r²SCAN+rVV10 predicts that Ag$_{2}$CdS$_{2}$Se$_{2}$Sn (No. 42) has an elastic stiffness C11 of 77.4 GPa, an elastic stiffness C12 of 37.9 GPa, an elastic stiffness C13 of 48.6 GPa, an elastic stiffness C22 of 84.1 GPa, an elastic stiffness C23 of 53.4 GPa and an elastic stiffness C33 of 68.9 GPa.
DFT (r2SCAN) gives Ag$_{5}$BiSe$_{5}$ (No. 12) a V$_{zz}$(Bi) of 11.4 ×10²¹ V/m², a Bi-site field-gradient asymmetry parameter of 0.97, a magnitude of the Bi quadrupole coupling constant of 116 MHz and a max. NQR freq. (Bi) of 17.8 MHz.
r²SCAN+U predicts that 12R-F$_{6}$FeLiRb$_{2}$ has an electron density-of-states effective mass of 18 m_e, an effective conduction band density of states (300 K) of 1.9e+21 cm⁻³, an energy separation to the next conduction band of the same spin of 0.02 eV, an absolute energy difference between the majority- and minority-spin conduction band edges of 0.40 eV, a m$_{h}$ of 29 m_e and a m$_{dh}$* of 21 m_e.
DFT (r2SCAN) predicts that Ge$_{3}$LaNi (No. 107) has a formation energy of -0.64 eV atom⁻¹.
r²SCAN+rVV10 predicts that AlBa$_{2}$PaS$_{6}$ (No. 225) has an energy offset between the first and second valence bands of 0.00 eV.
DFT (r2SCAN) predicts that Ce$_{3}$Tl (No. 221) has a saturation magnetization of 0.49 T and a Fermi-level spin polarization of 74 %.
r²SCAN shifted to the HSE06 gap predicts that As$_{3}$LaZn$_{3}$ (No. 62) has a theoretical blueshift of the absorption onset from the bandgap of 0.52 eV, a photon energy hν at the 10 per micron onset of direct absorption of 1.77 eV, an absorption coefficient at 589 nm from direct transitions of 23 per μm and a photovoltaic efficiency limit of a 0.5 μm film from direct optical transitions of 9.2 %.
DFT (r2SCAN) gives LaIrPdSb2 (P4/nmm) a magnitude of the Pd quadrupole coupling constant of 31.0 MHz and a max. NQR freq. (Pd) of 9.29 MHz.
DFT (r2SCAN) gives CoZn$_{3}$Zr (No. 11) a 4d-projected electron count per Zr site in the occupied bands of 3.6, a band center ε_4d − E$_{F}$ of occupied Zr states of -2.00 eV, a 3d-projected electron count per Co site in the occupied bands of 7.9, a band center ε_3d − E$_{F}$ of occupied Co states of -2.21 eV, a 3d-projected electron count per Zn site in the occupied bands of 9.9 and a band center ε_3d − E$_{F}$ of occupied Zn states of -7.48 eV.
DFT (r2SCAN) predicts that Ag2NpO2(PO4)2 (C2/m) has an Ag spin moment magnitude (with SOC) of 0.48 μB, a Np spin moment magnitude (with SOC) of 0.73 μB and a net spin magnetic moment including spin–orbit interaction of 1.06 μB per formula unit.
r²SCAN+rVV10 gives Ga$_{2}$Rb$_{4}$S$_{5}$ (No. 2) a 4p-projected electron count per Rb site in the occupied bands of 6.0, a mean energy of the filled rubidium 4p states measured from the valence band edge of -10.18 eV, a 4s-projected electron count per Ga site in the occupied bands of 0.9, a mean energy of the filled gallium 4s states measured from the valence band edge of -6.94 eV, a 4p-projected electron count per Ga site in the occupied bands of 1.7 and a 3p-projected electron count per S site in the occupied bands of 5.0.
DFT (r2SCAN) gives LaIr2As2 (P4/nmm) a Drude plasma energy ħΩ_p of 3.35 eV, an rms band velocity at the Fermi level of 4.37 ×10⁵ m/s, a ρ$_{0λ}$ product of 20.6 ×10⁻¹⁶ Ω m², a lowest plasma frequency ω$_{p}$ of 2.94 eV, a highest plasma frequency ω$_{p}$ in any direction of 3.54 eV and a ρ × λ (best axis) of 17.7 ×10⁻¹⁶ Ω m².
hybrid DFT (HSE06) gives BrF$_{4}$LiU (No. 12) a theoretical E$_{gap}$ of 3.25 eV.
r²SCAN+rVV10 predicts that Sr2SbCl (I41/amd) has an average Bader volume per Sr atom of 21.4 Å3, an average Bader volume per Sb atom of 56.6 Å3 and an average Bader volume per Cl atom of 36.6 Å3.
DFT (r2SCAN) gives B$_{2}$GaIr$_{5}$Zn$_{2}$ (No. 127) a mean atoms-in-molecules (AIM) charge on Ir of -0.57 e, a mean atoms-in-molecules (AIM) charge on Zn of 0.82 e, a mean atoms-in-molecules (AIM) charge on Ga of 0.72 e and a mean atoms-in-molecules (AIM) charge on B of 0.24 e.
r²SCAN+rVV10 predicts that Cl$_{6}$ThTl$_{2}$ (No. 14) has a 3p-projected electron count per Cl site in the occupied bands of 5.4 and a mean energy of the filled chlorine 3p states measured from the valence band edge of -1.56 eV.
r²SCAN+rVV10 gives Ag$_{3}$Br$_{6}$Gd (No. 5) an energy separation between the spin-up and spin-down valence band maxima of 0.01 eV and an opposite-spin conduction band edge above the CBM of 0.35 eV.
hybrid DFT (HSE06) predicts that Cl$_{4}$LaNa (No. 15) has a theoretical direct gap E$_{g}$^dir of 6.09 eV, a theoretical electronic band gap E$_{g}$ with SOC included of 6.00 eV and a theoretical smallest direct gap including spin–orbit coupling (SOC) of 6.09 eV.
DFT (r2SCAN) gives B$_{3}$C$_{2}$Sc$_{2}$ (No. 65) an unscreened intraband plasma energy of 4.77 eV, a minimum unscreened plasma energy over polarizations of 4.38 eV, a lowest bulk plasmon energy of 12.47 eV, a solar absorptivity of the opaque material of 52 %, a T$_{vis}$ of a 10 nm film of 46 % and a hyperbolic bandwidth of 0.00 eV.
DFT (r2SCAN) predicts that Ba$_{2}$N$_{2}$O$_{11}$Ti$_{6}$ (No. 12) has an electron effective mass m* of 4.40 m_e.
r²SCAN+U gives C$_{4}$Fe$_{3}$O$_{12}$Pb (No. 5) an E above hull of 25 meV atom⁻¹, a D$_{calc}$ of 4.61 g/cm3 and a formation enthalpy with spin-orbit coupling of -1.560 eV atom⁻¹.
DFT (r2SCAN) gives Tm2Os3Ga10 (P4/mbm) a 5d-projected electron count per Tm site in the occupied bands of 2.3, a band center ε_5d − E$_{F}$ of occupied Tm states of -3.04 eV, a 5d-projected electron count per Os site in the occupied bands of 7.1, a band center ε_5d − E$_{F}$ of occupied Os states of -2.52 eV, a 4s-projected electron count per Ga site in the occupied bands of 1.0 and a band center ε_4s − E$_{F}$ of occupied Ga states of -7.17 eV.
r²SCAN+U gives Cl$_{9}$Mn$_{2}$NiTl$_{3}$ (No. 164) an electron density-of-states effective mass of 4.4 m_e, an effective conduction band density of states (300 K) of 2.3e+20 cm⁻³, an energy separation to the next conduction band of the same spin of 0.23 eV, a m$_{h}$ of 3.9 m_e, a m$_{dh}$* of 10 m_e and an effective valence band density of states (300 K) of 8.2e+20 cm⁻³.
DFT (r2SCAN) gives LiP (No. 14) a Pugh's ratio B/G of 1.48, a longitudinal speed of sound of 6.34 km s⁻¹, a v$_{t}$ of 3.78 km s⁻¹, an average speed of sound of 4.19 km s⁻¹, a Debye temperature (Θ$_{D}$) of 498 K and a minimum lattice thermal conductivity κ$_{min}$ of 1.2 W m-1 K-1.